Calculated properties

We ran HSE06 on r2SCAN geometries on an O atom (bonded to 1 In and 3 Zn; 2.59 Å from the defect) at an O vacancy (charge 0; the missing O was bonded to 2 In, 1 Ga and 1 Zn; nearest metals In at 2.1 Å, Zn at 2.2 Å, In at 2.3 Å, Ga at 2.4 Å and Zn at 3.3 Å) in amorphous InGaZnO4 (remark: such values missed their lab check; a learned potential made the glass) and found that its ¹⁷O QCC (C_Q) is -2.00 MHz.